According to r2SCAN+rVV10, the band of the O-H stretch of OH bonded to Si and Zr (one mode per cell) at the reacting site after the step Zr-O-H* + Hf(NMe2)4 → Zr-O-Hf(NMe2)3* + HNMe2 (earlier: ZrCl4 binds at O-H and loses Cl as HCl, then H2O replaces the grafted group's Cl with OH, releasing HCl (three times)) on hydroxylated (101) face of α-cristobalite SiO₂ with 4.9 OH nm⁻² present as single silanols (in-plane cell area of 1.6 nm²) (remark: such values missed their lab check in r2SCAN+rVV10; the product may have lower forms) has a ν̃_harm of 3625 cm^-1, a ν_anh (Morse estimate) of 3430 cm^-1 and a harmonic band position after H → D exchange of 2640 cm^-1.